Computed values

PET-OMat-S+D3(BJ) (machine-learned potential) predicts that Ba2SeH2 (space group I4/mmm) has an elastic constant C44 of 13.33 GPa, a Poisson's ratio (Hill average) of 0.309, a longitudinal speed of sound in a polycrystal of 3.407 km/s, a transverse speed of sound in a polycrystal of 1.792 km/s and an elastic Debye temperature of 207.2 K. HSE06 predicts that Ta4SbC2As (space group #187) has a calculated band gap of 0.00 eV. PET-OMat-S (machine-learned potential) gives In2AlP2As (space group #8) an elastic Debye temperature of 313.9 K. r²SCAN gives BaFe2C2 (space group #139) a density of states within about 0.2 eV of the Fermi level of 0.639 states/eV per atom.